Calculated properties

Calculations on Si on Ga's site next to a vacancy of Ga in zinc-blende GaAs (F-43m) (charge 0, spin 1, about C1 symmetry, nucleus: As with 1 Si at 2.36 Å and 2 Ga at 2.46 to 2.48 Å, 3.9 Å from the atom with the most spin) with HSE06 (remark: the ground state is unsure; rough, as it's sensitive to the k-mesh; the isotropic part lacks core polarization; in a test radical the isotropic part was over 25% off the all-electron value) yield an A_iso(⁷⁵As) of 57.4 MHz and a b(⁷⁵As) (anisotropic hf term, A∥ = a + 2b) of 8.20 MHz.